Formula & Space group & System & Functional & Result \\
\hline
orthorhombic InAlBi2 & Pmmm, #47 & - & PET-MAD-S 1.6 (machine-learned potential) & B0 50 GPa \\
tetragonal LuNi2Si2 & I4/mmm, #139 & (001) in-plane biaxial strain of -3%, no out-of-plane cell relaxation & r²SCAN & mean nearest-neighbour (NN) spacing 2.371 angstrom; shortest Si–neighbor distance in the first coordination shell 2.237 angstrom; longest Si–X distance (X = first-shell neighbor) 2.316 angstrom \\